DFT results

Calculations on As in Si(001) under +4% strain exposed to Br at Δμ_Br = −0.46 eV with LDA yield a surface energy per unit area of 0.687 J/m2, a chemical potential for surface clearing of -1.13 eV, a mean surface stress of 0.319 N/m and a distance to the nearest phase boundary of 0.65 eV.